DFT results

V_O+H complex in a-InSiO with In:Si = 14:1, site-averaged by DD-PBE0 (remark: a learned potential made the glass; not checked against measurements; leaves out levels buried in the valence band, so may be too shallow; some of its traps are shallow in r2SCAN, and may ionise in a larger cell) → filled KS defect level referenced to the conduction-band minimum, charge -1 -1.17 eV